Computed values

With DFT (r2SCAN), we obtain for Rh1 Sb1 Te1 in Pnma a bulk modulus K of 88 GPa.